Calculated properties

According to SevenNet-0+D3(BJ) (machine-learned potential), GaAcSrO4 [I4mm] has a formation energy from the elements of -2.83 eV/atom.
Experiment gives WO2 (P21/c) a formation enthalpy of -562.8 kJ/mol. At the HSE06 hybrid DFT level, WO2 [P2_1/c] (remark: doubtful: it includes the strain energy of another functional's geometry) shows a formation energy from the elements of -1.57 eV/atom.
According to AM05, Ga2ZnZr [P4/mmm] has a formation energy from the elements of -0.55 eV/atom.
At the HSE06 hybrid DFT level, Mo4ZrNb [F-43m] shows a formation energy from the elements of -0.03 eV/atom.
At the r2SCAN meta-GGA level, LiGeNO [Pmmn] shows a formation energy from the elements of -1.12 eV/atom.
According to DFT (PBEsol), MgHfIrAl [F-43m] has a formation energy from the elements of -0.51 eV/atom.
According to MACE-MPA-0 (machine-learned potential), Hf2InN [P63/mmc] has a formation energy from the elements of -1.04 eV/atom.
At the r2SCAN+rVV10 level, BiLi2Cs [Pmmn] (remark: doubtful: it includes the strain energy of another functional's geometry) shows a formation energy from the elements of -0.63 eV/atom.
According to PET-OMAD-S (machine-learned potential), PtMgZnSb [F-43m] has a formation energy from the elements of -0.23 eV/atom.
At the PET-OMat-S+D3(BJ) (machine-learned potential) level, CsSiTe3 [P-1] shows a formation energy from the elements of -0.44 eV/atom.
At the r2SCAN meta-GGA level, TcBaN3 [Cmcm] shows a formation energy from the elements of -0.51 eV/atom.
As measured, GaCuSe2 (I-42d) has a formation enthalpy of -316.6 kJ/mol. According to r2SCAN+D3(BJ), chalcopyrite GaCuSe2 (remark: doubtful: it includes the strain energy of another functional's geometry) has a formation energy from the elements of -0.56 eV/atom.
According to r2SCAN meta-GGA, In2LuLa5N2 [I4/mmm] has a formation energy from the elements of -1.04 eV/atom.
According to PBEsol+D3(BJ), Ga3InTeSeS2 [Cm] has a formation energy from the elements of -0.54 eV/atom.
According to r2SCAN meta-GGA, ZrZnN2 [I-42d] has a formation energy from the elements of -1.03 eV/atom.
According to PET-OMat-S (machine-learned potential), Li2NaSb [Fm-3m] has a formation energy from the elements of -0.58 eV/atom.
According to HSE06 hybrid DFT, Ca2LaCu [P4mm] has a formation energy from the elements of -0.02 eV/atom.
At the optB86b-vdW level, Sr4PBiO [I4mm] (remark: doubtful: it includes the strain energy of another functional's geometry) shows a formation energy from the elements of -1.65 eV/atom.
At the r2SCAN meta-GGA level, K3SbS3 [R3m] shows a formation energy from the elements of -1.12 eV/atom.
At the vdW-DF-C09 level, HgMgNi4Fe2N2 [I4/mmm] (remark: doubtful: it includes the strain energy of another functional's geometry) shows a formation energy from the elements of -0.27 eV/atom.
According to HSE06 hybrid DFT, Ga3Ag2Ca [P6/mmm] has a formation energy from the elements of -0.26 eV/atom.
At the r2SCAN meta-GGA level, ZnAu2SiS4 [I-42m] shows a formation energy from the elements of -0.41 eV/atom.
Measurements on Mn3B4 (Immm) find a formation enthalpy of -236.4 kJ/mol (orthorhombic, 298 K). At the r2SCAN meta-GGA level, Mn3B4 [Immm] shows a formation energy from the elements of -0.41 eV/atom.
According to r2SCAN meta-GGA, Rh2Ir2YCa [Imm2] has a formation energy from the elements of -0.68 eV/atom.
At the r2SCAN meta-GGA level, ScGaWO6 [P-31c] shows a formation energy from the elements of -2.58 eV/atom.
At the PET-OMat-S (machine-learned potential) level, InNiLa2C [P4/mmm] shows a formation energy from the elements of -0.30 eV/atom.
According to PET-OMAD-S (machine-learned potential), Mo3CP2 [R32] has a formation energy from the elements of -0.41 eV/atom.
At the vdW-DF2 level, RhPt2Zr2Y [I4mm] shows a formation energy from the elements of -1.03 eV/atom.
According to SevenNet-0 (machine-learned potential), La3NiAl5 [P-62m] has a formation energy from the elements of -0.48 eV/atom.
At the r2SCAN meta-GGA level, Al3Cu2PdZr2Sc [Amm2] shows a formation energy from the elements of -0.62 eV/atom.
At the r2SCAN meta-GGA level, ordered Ta0.5Nb0.5Pd5 [C2/m] shows a formation energy from the elements of -0.39 eV/atom.
At the r2SCAN meta-GGA level, Zr8AgAuGa2 [P422] shows a formation energy from the elements of -0.35 eV/atom.